Simulation summary

When the reaction cyclo[CH(SiI)CHCHCHCH]* → cyclo[CH(Si)CHCHCHCH]* + I* on ScSi(010) is calculated with non-spin-polarized r²SCAN+rVV10//rev-vdW-DF2 in VASP (remark: the same calculation in rev-vdW-DF2 missed its lab check; these minima needn't be the lowest), the forward activation energy from the local minimum immediately preceding the transition state is 0.018 eV and the reverse barrier height measured from the first local minimum past the saddle point is 1.914 eV.